{"formula": "CrIr4", "sg": "I4/m", "case": "(001) surface, 9.4 Å film", "xc": "DFT (r2SCAN)", "surface energy [J/m2]": 2.71}
{"formula": "KCu2BiCl6", "sg": "P-1, triclinic", "case": "V_{Cu}^×, periodic cell with 30 atoms", "xc": "DFT (r2SCAN)", "net spin moment of the cell [μB]": 1, "largest spin moment on one atom [μB]": 0.195}
{"formula": "BiIn2SbTe6", "sg": "Pm", "case": "sheet, 2 layers", "xc": "r2SCAN+D4", "remark": "doubtful", "electron affinity [eV]": 4.62}
{"formula": "NaMg7C12", "sg": "P1, triclinic", "case": "mid pair", "xc": "DFT (r2SCAN)", "shortest distance between the two Na atoms [Å]": 3.694}
{"formula": "Y4RuPt3", "sg": "P4/mmm", "case": "Hf substituting for Y (14-fold site), 1 in 16", "xc": "DFT (r2SCAN)", "substitution energy [eV]": -0.11}
{"formula": "Mg4IrPtSn2", "sg": "P-6m2, hexagonal", "case": "Mn_{Ir}, 1 out of 4", "xc": "r2SCAN+rVV10", "remark": "doubtful", "substitution energy [eV]": 2.30}
{"formula": "L10 VPt", "case": "(101)-oriented surface, d_slab = 11.0 Å", "xc": "DFT (LDA)", "work function [eV]": 5.13}
{"formula": "Cd4SnS4Se", "sg": "R3m, rhombohedral", "case": "(11-20)-oriented surface, d_slab = 5.8 Å", "xc": "DFT (r2SCAN)", "remark": "doubtful: the cell's symmetry or starting geometry may have kept it from a lower structure", "electron affinity [eV]": 4.67}